DFT results

Compound  Symmetry  Method  Remark  Magnetization M [μ_B/atom]
RbRuHgAs  P4/nmm, tetragonal  PBEsol  -  0.00
YCd$_{2}$In  Fm$\bar{3}$m, cubic  r2SCAN  -  0.00
fluorite zirconium(IV) oxide  -  r2SCAN+rVV10  -  0.00
Cs$_{4}$Cu$_{2}$PdS$_{6}$  P$\bar{1}$, triclinic  r2SCAN  -  0.00
SrGe$_{3}$  Pm$\bar{3}$m, cubic  PBEsol  -  0.00
Y2CF2  P-3m1  r2SCAN+D4  -  0.00
TlHg$_{2}$SbF$_{6}$  P$\bar{3}$1m, trigonal  r2SCAN+rVV10  -  0.00
Nd$_{2}$UO$_{6}$  P$\bar{3}$m1, trigonal  r2SCAN  4f moments left out  0.00